## Mg at the fcc Al Σ19(331)[1-10] symmetric tilt grain boundary, solute at the most compressed Al site of the GB, 1 atom per 0.87 nm²
DFT-r2SCAN results
remark: this method missed its lab check
segregation energy from a substitutional site in bulk Al (negative if bound): 0.00 eV